| crystal | symmetry | system | functional | net magnetic moment [μB/atom] |
|---|---|---|---|---|
| NiC₂N₂SeS | Cm, No. 8 | ++− spin pattern | HSE06 hybrid DFT | 0.10 |